Calculated properties

* fcc zirconium, neutral B interstitial, pure-element reservoirs, 27-atom supercell: DFT (PBEsol) formation energy -0.37 eV
* potassium μ-oxo-bis(pentachlororuthenate(IV)) (I4/mmm, tetragonal), Te incorporated on the Cl sublattice (1-fold site), 1 in every 20 substituted: BEEF-vdW (remark: doubtful: it includes the strain energy of another functional's geometry) substitutional energy 2.44 eV
* WMoGe2 (P-6m2, hexagonal), (11-20) face, 7.9 Å thick film: DFT (r2SCAN) average DOS within approximately ±0.2 eV of the Fermi level 0.250 states/eV per atom
* In5Ga3As8 (R3, rhombohedral), Hg incorporated on the Ga sublattice, 1 in every 6 substituted: DFT (r2SCAN) a 10.31 Å, unit cell dimension c 12.63 Å, average nearest-neighbor distance at the 4-coordinate dopant site 2.701 Å, change in cell volume per atom 0.839 %
* LaYBi (P4/nmm, tetragonal), (100) face, 4.6 Å thick film: r2SCAN+SOC E_vac − EF 2.95 eV
* Ga6P3As2Sb (Pm, monoclinic), neutral Ga vacancy (site 3 of 6), pure-element reservoirs, 24-atom supercell: PBEsol+D3 (remark: doubtful: it includes the strain energy of another functional's geometry) formation energy 2.77 eV
* Al2Cu, (010) film, about 8 Å thick ({110} on the underlying cubic axes): hybrid DFT (HSE06) calculated bandgap 0.00 eV
* Ca3Sc2HfAs6 (C2/m), (010) surface, 11.8 Å film: HISS (remark: doubtful: this k-mesh is coarse for a metal) valence band maximum below the vacuum level 4.45 eV
* Sb3Se4 (R-3m), sheet, 1 layer: r2SCAN+D3(BJ) calculated bandgap 0.00 eV
* In4GaAl3N8 (Pm, monoclinic), Sc incorporated on the In sublattice (site 2 of 4), 1 in every 8 substituted: hybrid DFT (HSE06) substitutional energy -3.71 eV
* Hf4S7Se, sheet: hybrid DFT (HSE06) valence band maximum below the vacuum level 6.67 eV
* 1T-NbS2 (P-3m1): rVV10 average DOS within approximately ±0.4 eV of the Fermi level 0.557 states/eV per atom
* Na2Li2NpO5 (Cm, monoclinic), (010) face, 6.7 Å thick film: DFT (r2SCAN) net magnetic moment μ 0.10 μB/atom
* ScZrCoSi2 (C2/m, monoclinic): DFT (r2SCAN) a 9.858 Å, b 3.898 Å, unit cell dimension c 9.388 Å
* Ti2Ta5 (I4/mmm, tetragonal): HISS average DOS within approximately ±0.4 eV of the Fermi level 1.174 states/eV per atom
* Mn2Co (I41/amd, tetragonal): MACE-MPA-0 (machine-learned potential) (remark: not the ground state) lowest zone-center optical phonon frequency (negative if imaginary) 102.9 cm-1
* Sr3Al2Ge4 (C2/m, monoclinic), (110) face, 15.8 Å thick film: r2SCAN+D3(BJ) (remark: doubtful: the differences between the cells may be largely numerical noise or rounding) E_vac − EF 3.07 eV
* CdI2-type silicon disulfide, Mn incorporated on the Si sublattice, 1 in every 9 substituted: PBEsol+DMFT largest long-lived d-shell local moment in the paramagnetic state 3.234 Bohr magnetons, maximum short-time (τ = 0) d-shell moment 3.453 Bohr magnetons
* HfAuIn (I4/mmm, tetragonal), (110) face, 7.2 Å thick film: HSE12 average DOS within approximately ±0.2 eV of the Fermi level 0.319 states/eV per atom
* A15 Ta3Au: DFT (r2SCAN) average DOS within approximately ±0.4 eV of the Fermi level 1.079 states/eV per atom
* Ti7Al6 (R-3m, rhombohedral): BLYP average DOS within approximately ±0.4 eV of the Fermi level 0.877 states/eV per atom
* VRuCoNi (Pmmm), Ag substituting for Ru, 25% Ag: SCAN (remark: doubtful) average DOS within approximately ±0.4 eV of the Fermi level 0.584 states/eV per atom, spin polarisation of the electronic states near the Fermi level -37.49 %, net spin magnetic moment per cell 4.082 Bohr magnetons, highest spin moment of any atom 1.667 Bohr magnetons
* Sc2RuNi (Fm-3m, cubic): PET-OMat-S (machine-learned potential) K0 123 GPa
* Fe2PtPd (P4/mmm), (110) surface, 7.6 Å film: DFT (PBEsol) average DOS within approximately ±0.2 eV of the Fermi level 1.006 states/eV per atom, spin polarisation of the electronic states near the Fermi level -61.40 %, highest spin moment of any atom 3.176 Bohr magnetons